Task: estimate the ωB97M-V/C-PCM//B3LYP-D4 result for the rupture of the Si–N linkage of Si(OH)₃–N(SiH₃)₂ (a molecular model of silicon nitride) by H₃PO₄ and H₃O⁺ acting together in water (3 further explicit waters, etchant at 1 mol/L, its parts already together, associative path) (remark: this method missed its lab check; ωB97M-V's Si-N barriers are far below those from measured etch rates).
Answer: Δ‡G at 25 °C (greatest increase from the reactants or any preceding local minimum) 53.8 kJ mol⁻¹ and decadic logarithm of the Eyring–Polanyi rate per bond in s⁻¹ at 25 °C with the pre-formed etchant complex at 1 mol dm⁻³ 3.4

Task: estimate the PBE0-D3(BJ)/SMD//B3LYP-D4 result for Si-N bond scission by aqueous HF in SiF₃-NHSiH₃ (a model cluster for Si3N4) (no further explicit waters, etchant at 1 mol/L, associative path) (remark: this method missed its lab check; ωB97M-V's Si-N barriers are far below those from measured etch rates).
Answer: Δ‡G at 25 °C (greatest increase from the reactants or any preceding local minimum) 79.2 kJ mol⁻¹ and log₁₀(k_TST/s⁻¹) per bond (25 °C, [etchant] = 1 M) -1.1

Task: estimate the LC-ωPBE-D3(BJ)/SMD//B3LYP-D4 result for the wet-etch step in which aqueous H₂O₂ breaks the Sn-O bond of the SnO₂ cluster model Sn(OH)₂F-OSn(OH)₃ while keeping its own O-O bond (3 further explicit waters, etchant at 1 mol/L, an alternative to the lowest path found, a path on which the metal first binds the new group) (remark: this method missed its lab check; the metal has fewer neighbors than in many solids, so may react far more easily than its film; the metal may hold too few waters; ωB97M-V's barriers on metals are below measured ones; forms with a further bridge, which can be much lower, were left out).
Answer: Δ‡G at 25 °C (greatest increase from the reactants or any preceding local minimum) 62.0 kJ mol⁻¹

Task: estimate the ωB97M-V/C-PCM//B3LYP-D4 result for Si–Sn bond oxidation in SiF₃-SnH₃ (SiGeSn model cluster) by aqueous HO₂⁻ (3 further explicit waters, etchant at 1 mol/L, a second alternative to the lowest path found, multistep oxidation) (remark: this method missed its lab check).
Answer: Δ‡G at 25 °C (greatest increase from the reactants or any preceding local minimum) 58.9 kJ mol⁻¹

Task: estimate the r2SCAN-D4/SMD//B3LYP-D4 result for the Si–Ge bond oxidation reaction between SiH₂(OH)-GeH₃ (cluster representation of SiGe) and the aqueous H₂O₂/HCl system (3 further explicit waters, etchant at 1 mol/L, its parts already together, multistep oxidation) (remark: this method missed its lab check; ωB97M-V's barriers for Ge and SiGe are far above those from measured etch rates).
Answer: Δ‡G at 25 °C (greatest increase from the reactants or any preceding local minimum) 47.2 kJ mol⁻¹ and decadic logarithm of the Eyring–Polanyi rate per bond in s⁻¹ at 25 °C with the pre-formed etchant complex at 1 mol dm⁻³ 4.5

Q: What does ωB97M-V/C-PCM//B3LYP-D4 give for the aqueous cleavage of the Si-O bond of Si(CH3)2-O in the ring Si(CH3)2O(SiH2O)3 (a cluster model of a low-k organosilicate) by water (3 further explicit waters, in pure water, direct path with no adduct) (remark: this method missed its lab check)?
A: The Δ‡G at 25 °C (greatest increase from the reactants or any preceding local minimum) is 143.2 kJ mol⁻¹ and the log10 of the Eyring rate constant per bond (s⁻¹) in pure water at 25 °C is -12.3.

Q: What does ωB97M-V/SMD//B3LYP-D4 give for the aqueous cleavage of the Si-Ge bond of Si(GeH3)2(OH)-GeH3 (a cluster model of SiGe) by water (helped by H3PO4) (3 further explicit waters, etchant at 1 mol/L, direct path with no adduct) (remark: this method missed its lab check; ωB97M-V's barriers for Ge and SiGe are far above those from measured etch rates)?
A: The Δ‡G at 25 °C (greatest increase from the reactants or any preceding local minimum) is 96.5 kJ mol⁻¹, the log₁₀(k_TST/s⁻¹) per bond (25 °C, [etchant] = 1 M) is -4.1 and the log_10 of the per-bond second-order Eyring rate constant (M⁻¹ s⁻¹) at 25 °C in the dilute limit is -4.1.

Task: estimate the ωB97M-V/C-PCM//B3LYP-D4 result for the aqueous oxidation of the Si-Si bond of SiH2-Si on an edge of a ten-atom cage cut from silicon and capped with H, as on a (100) face (a cluster model of silicon) by peracetic acid with HF (3 further explicit waters, etchant at 1 mol/L, its parts already together, multistep oxidation) (remark: this method missed its lab check).
Answer: Δ‡G at 25 °C (greatest increase from the reactants or any preceding local minimum) 133.3 kJ mol⁻¹ and decadic logarithm of the Eyring–Polanyi rate per bond in s⁻¹ at 25 °C with the pre-formed etchant complex at 1 mol dm⁻³ -10.6

Task: estimate the ωB97M-V/C-PCM//B3LYP-D4 result for B-O bond cleavage in B(OH)₂-OSi(OH)₃ (a borosilicate glass cluster model) by HF with H₃O⁺ in aqueous solution (3 further explicit waters, etchant at 1 mol/L, its parts already together, a second alternative to the lowest path found, associative path) (remark: this method missed its lab check).
Answer: Δ‡G at 25 °C (greatest increase from the reactants or any preceding local minimum) 46.8 kJ mol⁻¹

Task: estimate the PBE0-D3(BJ)/SMD//B3LYP-D4 result for the aqueous cleavage of the Si-H bond of Si-H on the dimer of a nine-atom cage cut from Si(100) and capped with H (a cluster model of silicon) by OH⁻ with N(CH3)4⁺ (3 further explicit waters, etchant at 1 mol/L, its parts already together, an alternative to the lowest path found, associative path) (remark: this method missed its lab check).
Answer: Δ‡G at 25 °C (greatest increase from the reactants or any preceding local minimum) 61.1 kJ mol⁻¹

Q: What does r2SCAN-D4/SMD//B3LYP-D4 give for the aqueous cleavage of the Mo-N bond of MoO2(OH)-NHMoO2OH (a cluster model of the oxidised surface of a nitride of Mo) by H3PO4 (3 further explicit waters, etchant at 1 mol/L, an alternative to the lowest path found, a path on which the metal first binds the new group) (remark: this method missed its lab check; rough, as a constrained structure stands in for a saddle; the metal has fewer neighbors than in many solids, so may react far more easily than its film; the metal may hold too few waters; ωB97M-V's barriers on metals are below measured ones; forms with a further bridge, which can be much lower, were left out)?
A: The Δ‡G at 25 °C (greatest increase from the reactants or any preceding local minimum) is 20.6 kJ mol⁻¹.

Task: estimate the ωB97M-V/C-PCM//B3LYP-D4 result for the Sn–O bond-breaking reaction of HF with the Sn(CH₃)₂(OH)-OSn(OH)₂CH₃ cluster (Sn-oxo photoresist model) in water (3 further explicit waters, etchant at 1 mol/L, a path on which the metal first binds the new group) (remark: this method missed its lab check; the metal has fewer neighbors than in many solids, so may react far more easily than its film; the metal may hold too few waters; ωB97M-V's barriers on metals are below measured ones; forms with a further bridge, which can be much lower, were left out).
Answer: Δ‡G at 25 °C (greatest increase from the reactants or any preceding local minimum) 34.7 kJ mol⁻¹ and log₁₀(k_TST/s⁻¹) per bond (25 °C, [etchant] = 1 M) 6.7

Task: estimate the PBE0-D3(BJ)/SMD//B3LYP-D4 result for the reaction of the F⁻ anion with SiF₃–OSi(OH)₃ (model compound for SiO₂) that cleaves the Si–O linkage in water (6 further explicit waters, etchant at 1 mol/L, associative path) (remark: this method missed its lab check).
Answer: Δ‡G at 25 °C (greatest increase from the reactants or any preceding local minimum) 33.0 kJ mol⁻¹ and log₁₀(k_TST/s⁻¹) per bond (25 °C, [etchant] = 1 M) 7.0

Task: estimate the ωB97M-V/C-PCM//B3LYP-D4 result for the aqueous-phase Cl₂ oxidation of the Si(SiH₃)(OH)₂-SiH₃ cluster model of Si at its Si-Si bond (3 further explicit waters, etchant at 1 mol/L, one-step oxidation) (remark: this method missed its lab check).
Answer: Δ‡G at 25 °C (greatest increase from the reactants or any preceding local minimum) 72.0 kJ mol⁻¹ and log₁₀(k_TST/s⁻¹) per bond (25 °C, [etchant] = 1 M) 0.2

Q: What does r2SCAN-D4/SMD//B3LYP-D4 give for the aqueous cleavage of the Si-O bond of Si(OH)2F-OSiH3 (a cluster model of SiO2) by water (no further explicit waters, etchant at 1 mol/L, associative path) (remark: this method missed its lab check)?
A: The Δ‡G at 25 °C (greatest increase from the reactants or any preceding local minimum) is 116.4 kJ mol⁻¹ and the log10 of the Eyring rate constant per bond (s⁻¹) in pure water at 25 °C is -7.6.

Q: What does PBE0-D3(BJ)/SMD//B3LYP-D4 give for Ga–N bond cleavage in Ga(NH₂)₂(NH₃)-NHGa(NH₂)₂(NH₃) (a cluster model of GaN) by HF in aqueous solution (3 further explicit waters, etchant at 1 mol/L, a path on which the metal first binds the new group) (remark: this method missed its lab check; the metal has fewer neighbors than in many solids, so may react far more easily than its film; the metal may hold too few waters; ωB97M-V's barriers on metals are below measured ones; forms with a further bridge, which can be much lower, were left out)?
A: The Δ‡G at 25 °C (greatest increase from the reactants or any preceding local minimum) is 70.9 kJ mol⁻¹ and the log₁₀(k_TST/s⁻¹) per bond (25 °C, [etchant] = 1 M) is 0.4.